mBEEF gives Ba$_{3}$GeSn$_{2}$O$_{9}$ (#164) (in the Ba$_{3}$PbSn$_{2}$O$_{9}$ lattice) a computed band gap E$_{g}$ of 0.0 eV.